Simulation summary

Formula & Space group & Case & Functional & Remark & Result \\
\hline
SnPt2Te6 & P-3m1 & -0.8% uniaxial strain along [0001] & optB88-vdW & - & mean atomic volume 28.6 Å^3/atom \\
PbCaSn2O6 & P4/mmm & - & SevenNet-l3i5 (machine-learned potential) & - & lowest zone-centre optic mode frequency (negative when imaginary) -135.4 cm^-1 \\
SnGeS4 & P-421m, tetragonal & - & MACE-MPA-0+D3(BJ) (machine-learned potential) & without LO-TO splitting & maximum zone-center phonon frequency (no LO-TO splitting) 346 cm^-1 \\
CdGa2SnO6 & P-3m1 & - & r2SCAN+D3(BJ) & - & mean atomic volume 12.1 Å^3/atom \\
LuHfNO2 & Pmma, orthorhombic & - & GGA-PBEsol & - & E_form -2.53 eV atom⁻¹ \\
Ba2YNbO6 & Fm-3m & +1.5% biaxial strain in the (001) plane, other dimensions held & PET-MAD-S 1.6 (machine-learned potential) & - & strain energy 6.968 meV/atom; ⟨σ_∥⟩ (tension positive) 4.738 GPa \\
HfMoTiN3 & Imm2 & - & GGA-PBEsol & - & calculated density 9.866 g/cc; mean distance to the closest neighbouring atom 2.135 Å; a 3.041 Å; cell parameter along the b axis 4.338 Å; unit cell dimension c 9.297 Å; ⟨d_NN⟩ (Mo site, 6-fold coordination) 2.201 Å \\
TaGe & F-43m, cubic & - & PET-MAD-S 1.6 (machine-learned potential) & - & mean atomic volume 24.5 Å^3/atom \\